Calculated properties

NiCuSi2 (Pmmm) / r²SCAN / ρ: 5.89 g cm⁻³ / energy above the convex hull of competing phases: 14 meV atom⁻¹ / cohesive energy E_c: 4.74 eV per atom / DOS at E_F: 0.20 per eV per atom
HfNb2O5 (P-1) / r²SCAN / ρ: 6.57 g cm⁻³ / energy above the convex hull of competing phases: 46 meV atom⁻¹ / cohesive energy E_c: 7.18 eV per atom
HgReCl6 (R-3) / r2SCAN+rVV10 / ρ: 5.33 g cm⁻³ / energy above the convex hull of competing phases: 33 meV atom⁻¹ / cohesive energy E_c: 2.94 eV per atom
Y3MgSn2 (Pmn21) / r²SCAN / ρ: 5.30 g cm⁻³ / energy above the convex hull of competing phases: 75 meV atom⁻¹ / cohesive energy E_c: 4.10 eV per atom / DOS at E_F: 0.39 per eV per atom
Rh2WO6 (Pbcn) / r2SCANh / ρ: 8.45 g cm⁻³ / energy above the convex hull of competing phases: 146 meV atom⁻¹
Y5AsP3 (Cmcm) / HSE / ρ: 4.69 g cm⁻³ / energy above the convex hull of competing phases: 15 meV atom⁻¹
Ba2TiNbO6 (I41/amd) / r²SCAN / ρ: 6.39 g cm⁻³ / energy above the convex hull of competing phases: 6 meV atom⁻¹ / cohesive energy E_c: 6.50 eV per atom / DOS at E_F: 0.22 per eV per atom
MgZn2GaN3 (R3m) / r²SCAN / ρ: 5.39 g cm⁻³ / energy above the convex hull of competing phases: 40 meV atom⁻¹ / cohesive energy E_c: 3.52 eV per atom
magnesium fluoride (MgF2) (P63/mmc), spin-paired calculation / r²SCAN / ρ: 3.37 g cm⁻³ / cohesive energy E_c: 4.58 eV per atom; vs measured: MgF2 (P42/mnm): density 3.13 g/cm³ (293 K), cohesive energy 5.08 eV per atom
BaSr5As3 (Cm) / r²SCAN / ρ: 3.31 g cm⁻³ / energy above the convex hull of competing phases: 76 meV atom⁻¹ / cohesive energy E_c: 3.24 eV per atom / DOS at E_F: 0.33 per eV per atom
SrGe2Si2O7 (R-3) / r²SCAN / ρ: 3.90 g cm⁻³ / energy above the convex hull of competing phases: 11 meV atom⁻¹ / cohesive energy E_c: 5.79 eV per atom
LiFe2Ga4 (I4/mmm) / r²SCAN / ρ: 6.60 g cm⁻³ / energy above the convex hull of competing phases: 67 meV atom⁻¹ / cohesive energy E_c: 3.31 eV per atom / DOS at E_F: 0.30 per eV per atom